Calculated properties

According to r2SCAN+rVV10 with HSE06 band edges, P63/mmc Mg3BN3(10-10) on Pnma MoO3(100) has a valence offset (film less substrate) of 2.35 eV and a conduction offset (film less substrate) of 1.73 eV.